First-principles data

* rhombohedral CdCN2 (R-3m, rhombohedral), -1.6% biaxial strain in the (0001) plane: ωB97X calculated Eg^dir 8.475 eV
* cubic Co2Ta (Fd-3m, cubic), -1.5% biaxial strain in the (001) plane: PET-OMat-S (machine-learned potential) strain energy per atom 6.669 meV/atom, half-trace of the in-plane stress tensor (compression negative) -5.760 GPa
* Sr2AgAuO4 (C2/m): HSE06 hybrid DFT calculated bandgap energy 2.7 eV
* CaCdNb4O12 (C2/m), -1% uniaxial strain along [010]: HSE06 hybrid DFT V/N 13 Å³/atom